Calculated properties

| formula | space group | system | theory | result |
|---|---|---|---|---|
| Ca2Pt4Zn3Ga | P-4m2 | neutral Pt vacancy (site 1 of 3), 30-atom cell | HSE06 hybrid DFT | N(E) within ~0.4 eV of EF 0.290 states/eV per atom |
| Sc-Ru-Ir-Al compound Sc3Ru2IrAl3 | #189 | (10-10) slab, 17.6 Å thick | N12 | N(E) within ~0.2 eV of EF 0.615 states/eV per atom |